DFT results

1. SiH3(NMe2) adsorbed on bare Cu2O(111), coverage 0.81 per nm², intact: r²SCAN+rVV10 (remark: at best metastable, as a reacted form is lower in r2SCAN+rVV10) length of the shortest adsorbate-to-surface N-Cu bond 1.95 angstrom, largest Si-N bond length change, adsorbed minus free molecule 0.079 angstrom, largest C-N bond length change, adsorbed minus free molecule 0.041 angstrom